First-principles data

Crystal; Case; Theory; Remark; E_em (radiative h⁺ capture, initial charge -1) [eV]
h-boron nitride; P interstitial; r2SCAN+rVV10 with HSE06 band edges; "a lower state may be missing; such peaks were too low in GaN"; 2.21